crystal, space group, case, theory, result
barium strontium titanium oxide (BaSr4Ti5O15), No. 123, (100) facet, r²SCAN, E_surf 1.2 J/m^2
Y3VCo8 intermetallic, No. 160, neutral yttrium vacancy, r²SCAN, ΔM_tot per vacancy -1.81 μB